Within harmonic transition-state theory on RPBE//rev-vdW-DF2, the reaction Ru(dmbd)* → Ru* + dmbd* on Ru/Si-terminated CsCl-type RuSi(110) (dmbd: 2,3-dimethylbutadiene) (remark: the barrier may be too low, as DFT didn't follow the whole path; DFT didn't follow the whole path; the saddle is mainly another motion than the bond's breaking) is found to have a 200 °C forward rate constant, log10(k/s⁻¹) of -10.3, a 300 °C forward rate constant, log10(k/s⁻¹) of -6.2, a 400 °C forward rate constant, log10(k/s⁻¹) of -3.3 and a 300 °C reverse rate constant per site at unit coverages, log10(k/s⁻¹) of 8.3.

the formation of adsorbed Cp and SiI3 from adsorbed cyclo[CH(SiI3)CHCHCHCH] on silicon-terminated C49-TiSi2(021) (axis convention a < c < b) was studied in harmonic transition-state theory on rev-vdW-DF2 (remark: this method missed its lab check on barriers), where its 200 °C forward rate constant, log10(k/s⁻¹) equals 4.1, its 300 °C forward rate constant, log10(k/s⁻¹) equals 5.9, its 400 °C forward rate constant, log10(k/s⁻¹) equals 7.2 and its log10 of the reactive uptake coefficient per gas-surface collision at T = 300 °C equals -2.4.

Within harmonic transition-state theory on r2SCAN+rVV10//rev-vdW-DF2, *WCl6 + *Zn → *WCl5 + *ZnCl on W(110) (remark: the same calculation in rev-vdW-DF2 missed its lab check on barriers; only an estimate, as no saddle converged) is found to have a log10(k_f/s⁻¹) at 200 °C, per site at unit coverages of 11.5, a log10(k_f/s⁻¹) at 300 °C, per site at unit coverages of 11.7, a log10(k_f/s⁻¹) at 400 °C, per site at unit coverages of 11.8 and a 300 °C reverse rate constant per site at unit coverages, log10(k/s⁻¹) of -18.9.

the surface reaction Mo(N(CH3)2)2(ads) → Mo(N(CH3)2)(ads) + N(CH3)2(ads) on Mo(111) was studied in harmonic transition-state theory on rev-vdW-DF2 (remark: this method missed its lab check on barriers), where its 200 °C forward rate constant, log10(k/s⁻¹) equals 8.6, its 300 °C forward rate constant, log10(k/s⁻¹) equals 9.5, its 400 °C forward rate constant, log10(k/s⁻¹) equals 10.1 and its 300 °C reverse rate constant per site at unit coverages, log10(k/s⁻¹) equals 9.5.

OOH* dissociation to OH* + O* at the (111) surface of copper was studied in harmonic transition-state theory on rev-vdW-DF2 (remark: this method missed its lab check on barriers), where its 200 °C forward rate constant, log10(k/s⁻¹) equals 12.9, its 300 °C forward rate constant, log10(k/s⁻¹) equals 12.9, its 400 °C forward rate constant, log10(k/s⁻¹) equals 12.9 and its 300 °C reverse rate constant per site at unit coverages, log10(k/s⁻¹) equals -9.2.

Within harmonic transition-state theory on optB88-vdW//rev-vdW-DF2, *CH3N → *CH2N + *H on RuAl(100) (Al-terminated) (remark: the same calculation in rev-vdW-DF2 missed its lab check on barriers) is found to have a 200 °C forward rate constant, log10(k/s⁻¹) of 8.6, a 300 °C forward rate constant, log10(k/s⁻¹) of 9.3, a 400 °C forward rate constant, log10(k/s⁻¹) of 9.8 and a 300 °C reverse rate constant per site at unit coverages, log10(k/s⁻¹) of 9.9.

Within harmonic transition-state theory on rev-vdW-DF2, the reaction Ru(EtCp)(dmpd)* + O* → Ru(EtCp)* + CH3C(CH2)CHC(CH3)CH2O* on Ru(0001) (dmpd: 2,4-dimethylpentadienyl) (remark: this method missed its lab check on barriers; an adsorbed state has a lower form, perhaps behind a barrier; the path may rise further; a lower path, on which other bonds change too, may exist; only an estimate, as no saddle converged) is found to have a log10(k_f/s⁻¹) at 200 °C, per site at unit coverages of -0.6, a log10(k_f/s⁻¹) at 300 °C, per site at unit coverages of 1.6 and a log10(k_f/s⁻¹) at 400 °C, per site at unit coverages of 3.2.

Within harmonic transition-state theory on r2SCAN+rVV10//rev-vdW-DF2, the decomposition SiH3N(CH3)2* → SiH2N(CH3)2* + H* over Si-terminated PtSi(011), indexed with b < a < c (remark: the same calculation in rev-vdW-DF2 missed its lab check on barriers; DFT didn't follow the whole path) is found to have a 200 °C forward rate constant, log10(k/s⁻¹) of 8.7, a 300 °C forward rate constant, log10(k/s⁻¹) of 9.3, a 400 °C forward rate constant, log10(k/s⁻¹) of 9.7, a 300 °C reverse rate constant per site at unit coverages, log10(k/s⁻¹) of -1.1 and a log10 of the reactive uptake coefficient per gas-surface collision at T = 300 °C of 0.0.

Within harmonic transition-state theory on rev-vdW-DF2, SiH2N(CH3)2* dissociation into N(CH3)2* + SiH2* on the silicon-terminated (210) surface of TiSi (b < c < a setting) (remark: this method missed its lab check on barriers) is found to have a 200 °C forward rate constant, log10(k/s⁻¹) of 5.6, a 300 °C forward rate constant, log10(k/s⁻¹) of 7.0, a 400 °C forward rate constant, log10(k/s⁻¹) of 8.0 and a 300 °C reverse rate constant per site at unit coverages, log10(k/s⁻¹) of 10.0.

the reaction Al(N(CH3)3)* → Al* + N(CH3)3* on Rh(111) was studied in harmonic transition-state theory on rev-vdW-DF2 (remark: this method missed its lab check on barriers), where its 200 °C forward rate constant, log10(k/s⁻¹) equals 2.1, its 300 °C forward rate constant, log10(k/s⁻¹) equals 4.1, its 400 °C forward rate constant, log10(k/s⁻¹) equals 5.5 and its 300 °C reverse rate constant per site at unit coverages, log10(k/s⁻¹) equals 6.9.

the AlBr2Cl* → AlBrCl* + Br* step on the Al-terminated γ-TiAl(110) slab was studied in harmonic transition-state theory on r2SCAN+rVV10//rev-vdW-DF2 (remark: the same calculation in rev-vdW-DF2 missed its lab check on barriers; the slab's lower magnetic state isn't used), where its 200 °C forward rate constant, log10(k/s⁻¹) equals 11.0, its 300 °C forward rate constant, log10(k/s⁻¹) equals 11.3, its 400 °C forward rate constant, log10(k/s⁻¹) equals 11.4, its 300 °C reverse rate constant per site at unit coverages, log10(k/s⁻¹) equals 11.7 and its log10 of the reactive uptake coefficient per gas-surface collision at T = 300 °C equals 0.0.

the reaction Rh(CH2CHCH2)(CO)2* + H* → Rh(CO)2* + CH3CHCH2* on Al/Rh-terminated RhAl(110) was studied in harmonic transition-state theory on RPBE//rev-vdW-DF2 (remark: the saddle is only one stage's, and another may be higher; DFT didn't follow the whole path), where its log10(k_f/s⁻¹) at 200 °C, per site at unit coverages equals 2.5, its log10(k_f/s⁻¹) at 300 °C, per site at unit coverages equals 4.3, its log10(k_f/s⁻¹) at 400 °C, per site at unit coverages equals 5.6 and its 300 °C reverse rate constant per site at unit coverages, log10(k/s⁻¹) equals 2.6.